DFT results

With r²SCAN on r²SCAN+rVV10 geometries, we obtain for a surface Ru atom (bonded to 9 Ru, and to Ti of the adsorbate; level with the adsorbate-free surface's top heavy atom) beside the adsorbed product of the step TiCl4 → TiCl3* + Cl* on clean (0001) surface of ruthenium (coverage 0.99 × 10¹⁴ cm⁻²) (remark: the product may have lower forms) a net Bader charge of the ruthenium atom in the ground state of -0.34 e and a Bader charge of Ru with the core hole (hole charge included) of -0.59 e.

With r²SCAN on r²SCAN+rVV10 geometries, we obtain for a surface Ru atom (bonded to 6 Al and 4 Ru, and to Ti and I of the adsorbate; 0.1 Å above the adsorbate-free surface's top heavy atom; one of 2 alike) beside reacted TiI4 (split into I3Ti (on Al and Ru) and I (on Al and Ru)) on clean RuAl(110) (coverage 1.00 × 10¹⁴ cm⁻²) (remark: other products may be lower) a net Bader charge of the ruthenium atom in the ground state of -1.70 e and a Bader charge of Ru with the core hole (hole charge included) of -1.55 e.